PBEsol gives trigonal Li6OTe2 (P-3m1) a m_e* of 0.61 m0.
GW (G0W0@HSE06) gives CaSbO2Cl (P21/m) (+2% biaxial strain in the (001) plane) a calculated E_g of 5.5 eV.
PET-OMAD-S (machine-learned potential) gives tetragonal Al4MgAgLa (P4/mmm) (at the lattice parameters of LaAgMgIn4) a minimum optical phonon frequency ω_min at the Γ point (imaginary modes negative) of 38.76 cm-1.
rVV10 gives Ba3Bi2Se6 (R-3m) (on the lattice of Sr3Bi2Se6) (remark: without LO-TO splitting) an ω_max(Γ) of 189 cm-1.
r2SCAN gives monoclinic Ni5V (C2/m) (+1.5% uniaxial strain parallel to [001]) a D(E) averaged from about 0.2 eV below to about 0.2 eV above E_F of 0.992 states/eV per atom.
PBEsol predicts that trigonal AlGaIn2P4 (P3m1) (remark: without LO-TO splitting) has an ω_max(Γ) of 427 cm-1.
PBEsol predicts that tetragonal Cs2SeI4 (I4/mmm) has an E_form of -1.1 eV/atom.
vdW-DF-C09 gives orthorhombic Cu2GeSSe2 (Cmc2_1) (-1.2% (010) biaxial strain) a strain energy per atom of 2.075 meV per atom and a mean in-plane stress (negative in compression) of -1.373 GPa.
LDA+SOC predicts that orthorhombic NH4At (Imm2) ((001) in-plane biaxial strain of +2%, no out-of-plane cell relaxation) has a calculated E_g of 1.9 eV.
PET-OMat-S+D3(BJ) (machine-learned potential) predicts that orthorhombic Zn4CdMgO6 (Pmm2) has a Hill-averaged shear modulus G_H of 33.62 GPa, a Young's modulus (Voigt–Reuss–Hill average) of 92.58 GPa, a Poisson's ratio (Voigt–Reuss–Hill average) of 0.377, a longitudinal wave speed c_L in a polycrystal of 5.631 km/s, a transverse elastic wave velocity in the polycrystal of 2.504 km/s and a θ_D from elastic constants of 360.1 K.
LAK predicts that GaAlNP (P3m1) (at 1.5 GPa) has a V/N of 16 Å^3/atom.
PBEsol gives Na2SeS (P63mc) (remark: doubtful) a static ε_r of 9.
PBEsol gives cubic AlZnRh2 (Fm-3m) (-1% uniaxial strain parallel to [001]) (remark: without LO-TO splitting) an ω_max(Γ) of 309 cm-1.
HSE06 gives 2H-barium nickelate (P6_3/mmc) ((10-10) in-plane biaxial strain of +1.5%, no out-of-plane cell relaxation) a calculated E_g^dir of 3.191 eV.
PET-OMAD-S (machine-learned potential) gives rhombohedral TlLuSe2 (R-3m) a V/N of 27 Å^3/atom.
PET-OMat-S (machine-learned potential) predicts that CaMgIn (P4/nmm) has an E_form of -0.3 eV/atom.
PBEsol predicts that cubic GaAg3 (Pm-3m) has a bulk modulus B of 111 GPa.
PBEsol predicts that tetragonal YLiS2 (I-42d) has an E_form of -1.7 eV/atom.
SOGGA11 predicts that NbMoNiAl (F-43m) has an E_form of -0.2 eV/atom.
PBEsol predicts that tetragonal ZnCoHf4 (P4/mmm) has a D(E) averaged from about 0.4 eV below to about 0.4 eV above E_F of 0.744 states/eV per atom and a highest Γ-point phonon frequency of the simulation cell of 175.6 cm-1.
HSE06 predicts that orthorhombic W6MoTa (Cmmm) has a D(E) averaged from about 0.2 eV below to about 0.2 eV above E_F of 0.303 states/eV per atom.
PBEsol gives zinc silicate phase III (+4.5% [001]/[010] shear strain) (remark: without LO-TO splitting) an ω_max(Γ) of 998 cm-1.
SevenNet-l3i5 (machine-learned potential) predicts that tetragonal NbTiC (I4_1md) has a Hill-averaged shear modulus G_H of 58.76 GPa, a Young's modulus (Voigt–Reuss–Hill average) of 153.4 GPa, a second-order elastic constant C11 of 214.4 GPa, a second-order elastic constant C12 of 75.49 GPa, a second-order elastic constant C13 of 101.4 GPa and a second-order elastic constant C33 of 194.2 GPa.
MACE-MPA-0 (machine-learned potential) gives Sc2MnRu3Si4 (C222) a highest Γ-point phonon frequency of the simulation cell of 430.2 cm-1 and a formation energy referenced to the I4/mmm phases of ScMn2Si2 and ScRu2Si2 of 15.60 meV per atom.